DFT results

RhPtGaAl (space group P4mm) by r²SCAN -> heat of formation -0.83 eV/atom
TiPd2CuAu (space group P21/m, #11) by r²SCAN -> real dielectric function ε1(633 nm) 4.5, ε2 at 633 nm 29
Rh6IrPt (space group P4/mmm, #123) by r²SCAN -> shear modulus 163 GPa, Young's modulus E 413 GPa, Poisson coefficient 0.27, mass per unit volume 14.9 g/cm3, B 293 GPa, elastic anisotropy (universal index) 0.24
Na2PbMnCl6 (space group R3) by r²SCAN+U+rVV10 -> mean atoms-in-molecules (AIM) charge on Na 0.88 e, mean atoms-in-molecules (AIM) charge on Pb 1.34 e, mean atoms-in-molecules (AIM) charge on Mn 1.47 e, mean atoms-in-molecules (AIM) charge on Cl -0.76 e
Y2AuZn3Ga4 (space group P-4m2, #115) by r²SCAN -> EFG tensor eigenvalue Vzz for Y 3.43 ×10²¹ V/m², EFG asymmetry parameter η at the Y site 0.14
FeSO3·3H2O (space group P21/c) by r²SCAN+U+rVV10 shifted to the HSE06 gap -> refractive index for 589 nm light polarised at an angle of 27° to the a-axis 1.66, index of refraction at 589 nm for light polarized 42° from the c-axis 1.68, refractive index along the b axis at 589 nm 1.68
Ca4Te3Se (space group Cmmm, #65) by r²SCAN+rVV10 -> C11 81.3 GPa, C12 15.3 GPa, C13 35.6 GPa, C22 102 GPa, C23 15.6 GPa, C33 80.7 GPa
FrVO(PO4) (space group P212121) by r²SCAN+U -> μ_0M_s 0.081 T
TaCoNiRu (space group Pmmm) by r²SCAN -> bulk modulus B0 238 GPa
FeTa2Se5 (space group Cmcm) by r²SCAN+rVV10 -> electron occupation of the 3d subshell per iron atom 6.7, occupied Fe 3d band center relative to the Fermi level -2.59 eV, electron occupation of the 5d subshell per tantalum atom 3.8, electron occupation of the 4p subshell per selenium atom 4.4, occupied Se 4p band center relative to the Fermi level -3.43 eV
Ca2CuAu3Ga4 (space group P-4m2, #115) by r²SCAN -> mean atoms-in-molecules (AIM) charge on Ca 1.45 e, mean atoms-in-molecules (AIM) charge on Cu -0.25 e, mean atoms-in-molecules (AIM) charge on Au -1.24 e, mean atoms-in-molecules (AIM) charge on Ga 0.26 e
Ca4MgZn2 (space group R-3m, #166) by r²SCAN -> mean atoms-in-molecules (AIM) charge on Ca 1.20 e, mean atoms-in-molecules (AIM) charge on Mg -0.37 e, mean atoms-in-molecules (AIM) charge on Zn -2.21 e
Ac2AgP2O (space group C2/m, #12) by r²SCAN -> calculated E_gap 0.51 eV
ABW-type CsAlSiO4 by r²SCAN -> hole effective mass along the b axis 2.9 m0, hole effective mass along the c axis 3.2 m0, hole mass along the a-axis 3.9 m0
Ca3Be2TiSi2As6O20 (space group P-3c1) by HSE06 -> calculated E_gap 3.97 eV
GdAg3Cl6 (space group C2, #5) by r²SCAN+rVV10 -> net magnetization 0.70 μB/atom
IrZnIn4 (space group I4/mcm, #140) by r²SCAN -> reflection dip wavelength λ_dip 660 nm, reflectance R(λ_dip) 47 %
La2SnO2Se3 (space group Pnma, #62) by r²SCAN -> calculated E_gap 1.47 eV
La3Al2Si4 (space group C2/m, #12) by r²SCAN -> real dielectric function ε1(633 nm) -5.7, ε2 at 633 nm 14
Mn3NpO6F2 (space group C2/m) by r²SCAN+U -> Bader volume averaged over Mn sites 8.7 Å3, Bader volume averaged over Np sites 14.6 Å3, Bader volume averaged over O sites 13.4 Å3, Bader volume averaged over F sites 13.4 Å3
SrPdGaGe2 (space group I-4m2, #119) by r²SCAN -> real dielectric function ε1(633 nm) 1.2, ε2 at 633 nm 20
LaGdCu2O4 (space group P-3m1) by r²SCAN -> conduction-band effective mass 1.20 m0
Nb2Pt9Ga (space group P4/mmm, #123) by r²SCAN -> N(EF) 0.64 per eV per atom
La2H2I3Cl (space group P3m1) by r²SCAN+rVV10 -> conduction-band effective mass 1.90 m0